Simulation summary

Compound  Case  Functional  Remark  Result
InGaZnO4 with an amorphous structure  O atom (bonded to 2 In and 1 Ga; 3.96 Å from the defect) at an O vacancy holding one H (charge +1; as H on metal; the missing O was bonded to 1 In, 1 Ga and 2 Zn; nearest metals Zn at 2.1 Å, Ga at 2.1 Å, In at 2.1 Å, Zn at 2.3 Å and Zn at 3.3 Å)  r²SCAN  such values missed their lab check; a learned potential made the glass  C_Q(¹⁷O) 3.70 MHz; asymmetry parameter of the nuclear quadrupole interaction 0.20
gas-phase reaction InBr3 → InBr2 + Br  -  a collision-limit estimate on ωB97M(2)//PBE0-D3(BJ)  not checked against measurements  upper-limit estimate of log10(k_∞ / s⁻¹) at T = 200 °C -17.0; upper-limit estimate of log10(k_∞ / s⁻¹) at T = 300 °C -11.0; upper-limit estimate of log10(k_∞ / s⁻¹) at T = 400 °C -6.8
adsorbate-free W (110) facet  N atom (bonded to H, N and C, and to W of the surface) of intact adsorbed 1,2,4-triazole, adsorption density 0.88 nm⁻²  r2SCAN ΔSCF on r2SCAN+rVV10 geometries  not checked against measurements  core-level N 1s binding-energy shift (relative to N bonded to H, C and N in gaseous triazole, after adding the adsorbate-free surface's work function) -2.21 eV; initial-state part of the N 1s shift (relative to N bonded to H, C and N in gaseous triazole, after adding the adsorbate-free surface's work function) 0.97 eV; final-state (screening) part of the N 1s shift (relative to N bonded to H, C and N in gaseous triazole, after adding the adsorbate-free surface's work function) -3.18 eV
gaseous PtF2  10 Pa in 100 Pa N2  unimolecular rate theory on ωB97M(2)//PBE0-D3(BJ)  the same calculation in ωB97M-V missed its lab check on main-group rates; spin-orbit coupling is treated only roughly  common logarithm of the upper bound to the total one-step unimolecular thermal decomposition rate in s⁻¹ at 100 °C -47.5; common logarithm of the upper bound to the total one-step unimolecular thermal decomposition rate in s⁻¹ at 200 °C -35.2; common logarithm of the upper bound to the total one-step unimolecular thermal decomposition rate in s⁻¹ at 300 °C -27.2; common logarithm of the upper bound to the total one-step unimolecular thermal decomposition rate in s⁻¹ at 400 °C -21.6